Q: What does GGA-PBEsol give for the Ca-Cu-Bi compound CaCu$_{2}$Bi$_{2}$ in P$\bar{3}$m1?
A: The mean atomic volume is 24.0 Å3/atom.

Task: estimate the GGA-PBEsol result for Cs$_{2}$Cd$_{2}$Br$_{3}$Cl$_{3}$ in R$\bar{3}$m.
Answer: mean atomic volume 30.7 Å3/atom